methylated amorphous SiO2 (a model of SiOCH), with 2.8 Si-CH3 and 1.4 OH per nm², reaction O-H* + Mo(NtBu)2(NMe2)2 → O-Mo(NtBu)(NHtBu)(NMe2)2* (Mo(NtBu)2(NMe2)2 = bis(tert-butylimido)bis(dimethylamido)molybdenum), 1.45 nm² cell, gas at 10 Pa
functional: transition-state theory on HSE06-D3(BJ)//r2SCAN+rVV10
remark: r2SCAN+rVV10 missed its lab check on sticking probabilities; one patch of a glass that a learned potential made; the slab may have a lower form; with estimated vibrations
log10(k/s⁻¹) from the adsorbed state at 250 °C: 8.1

amorphous Si3N4 surface with 4.3 NH2 nm⁻² and 4.3 NH nm⁻², reaction [C2F3O2]* + MoCl5 → Cl* + [C2F3O2]MoCl4 at a full inhibitor layer of CF3COOH (bound by CF3COOH + NH2* → C2O2F3* + NH3; 3.4 per nm²), surface cell area 1.16 nm², p = 10 Pa
functional: transition-state theory on optB88-vdW//r2SCAN+rVV10
remark: not checked against measurements; its edge-sharing tetrahedra may be unusually reactive; one patch of a glass that a learned potential made; the slab has a lower form; with estimated vibrations
log10(k/s⁻¹) from the adsorbed state at 400 °C: -3.7